PET-OMat-S (machine-learned potential) gives TiTaNb2Ni8 (R3m, rhombohedral) a bulk modulus of 196 GPa. GGA-PBE gives GaAlN2 (R3m, rhombohedral) (fixed InAlN2 cell) a bulk modulus of 81 GPa. GGA-PBEsol predicts that K3Mo2O7Cl (P6_3/mmc, hexagonal) has a bulk modulus of 28 GPa. r2SCAN meta-GGA gives HfNbN2 (P4/mmm, tetragonal) a bulk modulus of 303 GPa. MACE-MPA-0 (machine-learned potential) gives AlGa2Sb3 (P3m1, trigonal) a bulk modulus of 51 GPa. SevenNet-0+D3(BJ) (machine-learned potential) predicts that zinc-blende HgSe (F-43m) has a bulk modulus of 48 GPa. When it is measured, the bulk modulus is 48.3 GPa. PET-OMAD-S (machine-learned potential) gives Ga2CS (P3m1, trigonal) a bulk modulus of 89 GPa. GGA-PBE predicts that Cd3Mg3SSe5 (P3m1) has a bulk modulus of 46 GPa. GFN1-xTB (tight binding) predicts that In3AlN4 (P3m1, trigonal) has a bulk modulus of 80 GPa. r2SCAN+rVV10 predicts that cinnabar (HgS) (P3221) has a bulk modulus of 25 GPa. Measurements on HgS (P3221) find a bulk modulus of 19.4 GPa (cinnabar, diamond-anvil powder XRD). SevenNet-0 (machine-learned potential) gives Pb3MgO4 (P4/mmm, tetragonal) (remark: doubtful: the cell is unstable against strain in DFT) a bulk modulus of 45 GPa. r2SCAN meta-GGA gives 2H-copper indium oxide a bulk modulus of 141 GPa. SevenNet-l3i5 (machine-learned potential) predicts that Cd6S3Se2Te (P3m1, trigonal) has a bulk modulus of 46 GPa. PET-OMAD-S (machine-learned potential) gives CaPb2AsBi (P3m1, trigonal) a bulk modulus of 37 GPa. GGA-PBEsol predicts that Ba2TaSnO6 (P4/mmm, tetragonal) has a bulk modulus of 135 GPa. r2SCAN meta-GGA predicts that thorium (Fm-3m, cubic) (I4/mmm symmetry prior to optimization) has a bulk modulus of 54 GPa. Measurements on it find a bulk modulus of 57 GPa (293 K, adiabatic). GGA-PBE predicts that carbon (Fd-3m, cubic) has a bulk modulus of 430 GPa. As measured, it has a bulk modulus of 442 GPa (diamond, isothermal). GGA-PBEsol predicts that LaPd2Si3 (P6/mmm, hexagonal) has a bulk modulus of 133 GPa. CHGNet 0.3.0+D3(BJ) (machine-learned potential) predicts that CdZnSSe (P3m1, trigonal) (fixed HgZnSSe cell) has a bulk modulus of 51 GPa. GGA-PBEsol gives SnGeSi2O8 (Immm, orthorhombic) a bulk modulus of 248 GPa. SevenNet-l3i5 (machine-learned potential) gives RuCo5Cu (P-6m2, hexagonal) a bulk modulus of 197 GPa. MACE-MPA-0+D3(BJ) (machine-learned potential) predicts that GaAlS3 (R32, rhombohedral) has a bulk modulus of 100 GPa. SevenNet-0 (machine-learned potential) gives Sr3ZrOsO7 (I4mm, tetragonal) a bulk modulus of 131 GPa. GGA-PBEsol gives half-Heusler HfPdSn a bulk modulus of 138 GPa.